tetragonal Sc5HfLi4 (P4/mmm) by DFT (PBEsol) => second-order elastic constant C33 35.09 GPa, second-order elastic constant C44 33.60 GPa, ν (Hill average) 0.300, aggregate compressional wave velocity V_P 4.228 km s⁻¹, polycrystalline shear wave velocity 2.258 km s⁻¹, Debye temperature (elastic) 272.6 K
monoclinic LuSc3C3 (Cc) by r²SCAN+SOC => m_h* (harmonic average over directions) 0.186 m₀